Computed values

Calculations on one impact of a neutral 35 eV Ar atom on initially bare Si(100), with buckled dimers (p(2×2)), after adding 10.2 Cl per nm² (incident along the normal, aimed at a point 0.1 Å from the highest Si atom, on a line that passes 1.85 Å from Cl 1.0 Å above the top and 0.10 Å from Si at the top, slab at 0 K, depths below the host's highest atom, negative above it) with r2SCAN molecular dynamics (remark: one trajectory, not a mean) yield a projectile's kinetic energy 1 fs into the simulation of 35.02 eV, a projectile's kinetic energy 6 fs into the simulation of 34.90 eV, a projectile's kinetic energy 11 fs into the simulation of 33.97 eV, a projectile's kinetic energy 16.2 fs into the simulation of 30.00 eV, a projectile's kinetic energy 22 fs into the simulation of 19.05 eV and a projectile's kinetic energy 26.4 fs into the simulation of 5.51 eV.